Simulation summary

Q: What does r2SCAN with HSE06 band edges give for the LaSi2/ZnSe(001) interface (remark: this method failed a lab check: a barrier's change between two contacts on one III–V crystal; this method failed a lab check: a barrier's change between two nitrides or other such compounds on Si or Ge)?
A: The n-type Schottky barrier is 0.49 eV and the p-type Schottky barrier is 1.80 eV.

Task: estimate the r2SCAN+rVV10 result for fcc Pd(111) covered by tetragonal ZrO2(101) (remark: this method missed its lab check).
Answer: total (electronic + ionic) dielectric constant of the film's bulk phase along the interface normal 49.9 and clamped-ion bulk permittivity of the film material in the film thickness direction 5.11

Q: What does r2SCAN meta-GGA give for a crystalline Y/HfO2 gate stack, interfacial oxygen 4.5 nm⁻² (remark: a learned potential made the glass; this method failed its lab check)?
A: The Φm,eff is 3.358 eV.

Task: estimate the a dielectric-dependent hybrid+SOC result for KTaO3/La0.5Bi0.5ScO3 (substrate: KTaO3(001)) (remark: this method failed a lab check: barrier for electrons).
Answer: Ec(La0.5Bi0.5ScO3) - Ec(KTaO3) 1.003 eV

Task: estimate the r2SCAN+rVV10 result for P4/nmm LaOF(001) on Pnma SrRuO3(010) (remark: an idealized interface; this method failed its lab check).
Answer: ion-relaxed inverse interfacial capacitance Ci⁻¹ -0.3 m²/F and relaxed-ion equivalent oxide thickness change ΔEOT -0.1 Å

Q: What does r2SCAN+rVV10 with HSE06 band edges give for the cubic TiC(100)/monoclinic In2Ge2O7(010) contact (remark: this method failed a lab check: a barrier's change between two metals on one substrate)?
A: The n-type Schottky barrier is 0.64 eV and the p-type Schottky barrier is 3.23 eV.

Q: What does r2SCAN with HSE06 band edges give for the ScH2/β-Ga2O3(001) interface (remark: this method failed its lab check)?
A: The n-type Schottky barrier is -0.19 eV and the p-type Schottky barrier is 4.37 eV.

Task: estimate the r2SCAN with HSE06 band edges result for ZrCr2 on α-Ga2O3(0001) (remark: this method failed its lab check).
Answer: n-type Schottky barrier 0.21 eV and p-type Schottky barrier 4.41 eV